DFT results

wurtzite AlN (P63mc), Sb on N's site, net spin 3 μB at charge +3 and 2 μB at charge +2 by HISS (remark: the spin is unsure; such values missed their lab check) => emission linewidth at 0 K for electron capture by the +3 charge state 0.51 eV
ZB GaAs, complex formed by a S-on-As substitution and an interstitial H atom (S_As–Hᵢ), overall spin moment 0 μB when the defect charge is +2, 1 μB when it is +1, metastable arrangement when it is +1 by HSE (remark: one charge is never the lowest (negative U); the pair isn't bound at some charges; such values missed their lab check) => spectral width of the emission at T = 0 K (h⁺ capture, initial q = +1) 0.20 eV
HfSiO4 (I41/amd), vanadium (V, which isn't a vacancy) on Hf's site, net spin 2 μB at charge -1 and 3 μB at charge -2 by HSE (remark: such values missed their lab check) => spectral width of the emission at T = 0 K (h⁺ capture, initial q = -2) 0.53 eV
baddeleyite (ZrO₂), native Zr interstitial (Zrᵢ), spin magnetic moments of 0 and 1 μB in charge states +2 and +1, respectively by DD-r2SCAN (remark: a lower electronic state was found; the host also self-traps holes; such values missed their lab check) => spectral width of the emission at T = 0 K (h⁺ capture, initial q = +1) 0.47 eV
3C-SiC (F4̄3m), Co-on-Si substitution (Co_Si), spin magnetic moments of 0 and 1 μB in charge states +1 and 0, respectively by HISS (remark: such values missed their lab check) => emission linewidth at 0 K for electron capture by the +1 charge state 0.37 eV, spectral width of the emission at T = 0 K (h⁺ capture, initial q = 0) 0.35 eV
alpha-Al₂O₃, interstitial Fe atom (Feᵢ), overall spin moment 0 μB when the defect charge is +2, 1 μB when it is +1, metastable arrangement when it is +1 by HISS (remark: the spin is unsure; a lower electronic state was found; such values missed their lab check) => emission linewidth at 0 K for electron capture by the +2 charge state 0.90 eV, spectral width of the emission at T = 0 K (h⁺ capture, initial q = +1) 0.88 eV
monoclinic Ga₂O₃, complex formed by a Be-on-Ga substitution and an O vacancy (Be_Ga–V_O), Ga site with 4 O neighbours at a mean 1.84 Å and O site with 3 Ga neighbours at a mean 1.91 Å, magnetic moment 1 μ_B at q = 0 and 0 μ_B at q = -1, metastable configuration at q = -1 by DD-r2SCAN (remark: one charge is never the lowest (negative U); the host also self-traps holes; such values missed their lab check) => spectral width of the emission at T = 0 K (h⁺ capture, initial q = -1) 0.56 eV
wurtzite GaN (P63mc), Li on Ga's site next to Mg on Ga's site, net spin 1 μB at charge 0 and 2 μB at charge -1, in a metastable form at charge -1 by HISS (remark: a lower electronic state was found; such values missed their lab check) => spectral width of the emission at T = 0 K (h⁺ capture, initial q = -1) 0.46 eV
BN (F-43m), Ni on B's site, net spin 3 μB at charge 0 and 2 μB at charge -1 by DD-r2SCAN (remark: such values missed their lab check) => emission linewidth at 0 K for electron capture by the 0 charge state 0.53 eV, spectral width of the emission at T = 0 K (h⁺ capture, initial q = -1) 0.51 eV
rutile TiO₂, Pd-on-Ti substitution (Pd_Ti), spin magnetic moments of 1 and 2 μB in charge states -1 and -2, respectively by HSE (remark: a lower electronic state was found; depends on the cell's size; the host also self-traps holes; such values missed their lab check) => spectral width of the emission at T = 0 K (h⁺ capture, initial q = -2) 0.56 eV
HfZrO4 (Pc), Si on Hf's site next to a vacancy of O, on the O site with 2 Hf + 1 Zr neighbours at a mean 2.11 Å, net spin 1 μB at charge +1 and 0 μB at charge 0, in a metastable form at charge +1 by r²SCAN (remark: it has rearranged away from the named sites; one charge is never the lowest (negative U); such values missed their lab check) => emission linewidth at 0 K for electron capture by the +1 charge state 0.54 eV
zinc-blende Si₀.₅Ge₀.₅, Ir-on-Si substitution (Ir_Si), ordered compound, not a random alloy, M_tot(q = 0) = 1 μB, M_tot(q = -1) = 0 μB by DD-r2SCAN (remark: the same atoms are lower as another defect; the spin is unsure; such values missed their lab check) => spectral width of the emission at T = 0 K (h⁺ capture, initial q = -1) 0.11 eV